crystal; symmetry; system; method; remark; result
amorphous SiO2 with 4.1 OH/nm²; -; "band of the antisymmetric C-H stretch of CH3 bonded to N (mixed with the antisymmetric C-H stretch of CH3 bonded to Si; the lower in wavenumber of 2 such; one mode per cell) at the reacting site before the step O-H* + O-SiMe2(NMe2)* → (O)2SiMe2* + HNMe2 (earlier: SiMe2(NMe2)2 binds at O-H and loses NMe2 as HNMe2), cell area 1.5 nm²"; PBEsol; "such values missed their lab check in r2SCAN+rVV10; one small patch, and a learned potential made the glass"; band position (harmonic approximation) 3033 cm^-1
gas-phase reaction CH3C(CH3)O → CH3CO + CH3; -; -; PBE0-D3(BJ); -; "ΔH_rxn at 298 K 347.6 kJ mol⁻¹; ΔS at 298 K and 1 bar 167 J/(mol K)"
InGaZnO4 in the amorphous state; -; one H2 molecule, most favorable site in one cell, center to nearest glass atom 2.14 Å before insertion, shortest contact after insertion 1.84 Å for H–O; rev-vdW-DF2 on r2SCAN+rVV10 geometries; "not checked against measurements; a learned potential made the glass; for the intact gas, which may also react with the glass; the energy may include a settling of the glass"; solution energy E_sol (gas-phase reference, negative = bound) 0.36 eV
amorphous HfO2 with 6.7 OH per nm²; -; "(cyclopentadienyl)tris(dimethylamido)hafnium adsorbed on a full inhibitor layer of 3-hexyne (bound by hexyne + H* → C6H11*; 2.5 per nm²), less one molecule per cell,, 1.19 nm² cell, gas at 10 Pa"; transition-state theory on rev-vdW-DF2//r2SCAN+rVV10; "not checked against measurements; one patch of a glass that a learned potential made; with estimated vibrations"; log₁₀ of the equilibrium fractional surface coverage of the undissociated molecule at 250 °C, reactions excluded -6.7
bare Mo(110); -; "reaction tBuCOOH → C5H9O* + O* + H* (in which further bonds part too; tBuCOOH = pivalic acid), 1.12 nm² cell, gas at 10 Pa"; transition-state theory on r2SCAN+rVV10; this method missed its lab check on sticking probabilities; "Arrhenius activation energy Ea with the adsorbed state as initial state, T = 250 °C 0.35 eV; log10 of the prefactor of the reaction from the adsorbed state in s⁻¹ at 250 °C 13.0; lg(k/s⁻¹) for the reaction starting from the adsorbed state, 250 °C 9.7; log10 of the fraction of impinging molecules that react at 250 °C 0.0"
*CH2CN → *CHCN + *H over Cu(111); -; -; harmonic transition-state theory on r2SCAN+rVV10//rev-vdW-DF2; the same calculation in rev-vdW-DF2 missed its lab check on barriers; "log10(k1/s⁻¹), forward step, T = 200 °C 0.5; log10(k1/s⁻¹), forward step, T = 300 °C 2.7; log10(k1/s⁻¹), forward step, T = 400 °C 4.2; 300 °C reverse rate constant per site at unit coverages, log10(k/s⁻¹) 5.0"
Si-O bond-breaking reaction of the SiON model cluster SiF3-OSi(NH2)3 by acid hydrolysis with H3O⁺ as the aqueous etchant; -; 3 additional explicit water molecules, 1 M etchant, associative mechanism; r2SCAN-D4/SMD//B3LYP-D4; this method missed its lab check; "Gibbs free energy of the reactant complex relative to the separated reactants at 25 °C -7.1 kJ mol⁻¹; free energy of intermediate 1 (adduct) at 25 °C with respect to the separated reactants -16.5 kJ mol⁻¹; Gibbs free energy of the second intermediate (adduct) relative to the separated reactants at 25 °C -31.2 kJ mol⁻¹; Gibbs energy ΔG of transition state 3 (hydrogen transfer step) with respect to infinitely separated reactants at 25 °C -6.5 kJ mol⁻¹; Gibbs energy ΔG at 25 °C of the third intermediate (an adduct) referenced to infinitely separated reactants -4.1 kJ mol⁻¹; relative Gibbs energy of TS4 (Si-O bond breaking, 25 °C, separated reactants set to zero) 0.7 kJ mol⁻¹"
Si(100)-(2×1) surface with every surface dimer terminated by one H per atom; -; etch step (*Si)2(*SiH)SiF + HF(g) + HF(g) → (*Si)2SiF2 + *SiH2 + HF(g) (HF breaking the Si-Si dimer bond, with a second HF as the proton's relay), 1.18 nm² surface cell; HSE06-D3(BJ)//r2SCAN+rVV10; "not checked against measurements; other bonds change too; the product probably lies well above its usual form"; reaction energy from the separated reactants to the separated products 0.54 eV
H2 adsorbate on a fluorinated m-ZrO2(-111) slab, 18.0 F atoms/nm²; -; not dissociated, surface concentration 0.75E14 cm-2; RPBE-D3//r2SCAN+rVV10; "not checked against measurements; the surface is metastable, as it has a lower form"; adsorption energy (negative if bound) -0.09 eV
GeS2 in the amorphous state; -; reaction Ge-S + HF → Ge-F + H-S of one molecule with one Ge-S bond, site selected as typical, Ge–S distance 2.27 Å, first shell of 4 S for the attacked Ge and 2 Ge for the leaving S, Ge–S–Ge = 82°; r2SCAN+rVV10; "this method missed its lab check on reaction energies; a learned potential made the glass"; reaction energy ΔE referenced to the isolated molecule and the bare glass, negative if favorable -0.24 eV
hexagonal Ru; P6_3/mmc, No. 194; atomic F adsorbate on the (0001)-oriented surface, unreconstructed vicinal (01-19) surface, close-packed B steps (triangular microfacet) alternating with A steps, mean terrace width 10.5 Å, F adsorbed in an hcp hollow site at the terrace center, bound to 3 terrace Ru atoms, one F per 8.1 Å of step length; PBEsol; -; "height h above the ideal (unrelaxed) terrace 1.58 Å; shortest F-Ru interatomic distance 2.20 Å"